Calculated properties

Task: estimate the ωB97M-V/SMD//B3LYP-D4 with no outer waters result for [GeF$_2$(H$_2$O)] dissolved in water (S = 0 state in trigonal-pyramidal geometry).
Answer: Wiberg bond order from Ge to F 0.62 and Wiberg bond order from Ge to water 0.39